{"compound": "tetragonal Ni12AlAs3", "space_group": "P4/mmm", "method": "r²SCAN", "electrons per atom (filled shells, As 4p)": 3.7, "band centre from the Fermi level (filled shells, As 4p) [eV]": -5.98}